Calculated properties

Crystal; Space group; System; Method; Spin-up minus spin-down electron count in the atom's Voronoi cell [electrons]
monoclinic HfO2; P21/c; Lu on Hf's site next to W on Hf's site, charge -1, spin 1, about C1 symmetry, nucleus: Lu with 7 O at 2.15 to 2.35 Å, part of the defect, 3.3 Å from the atom with the most spin; DD-PBE0 on HSE06 geometries; 0.001
4H-SiC; P6₃mc, hexagonal; C–N defect pair (CSi–NC), 4H polytype, charge 0, spin 1/2, on the hexagonal site of C and the quasi-cubic site of Si, about Cs symmetry, nucleus: Si with 4 C at 1.87 to 1.90 Å, 2.66 Å from the atom with the most spin, mean of 2 alike; r2SCAN on HSE06 geometries; 0.035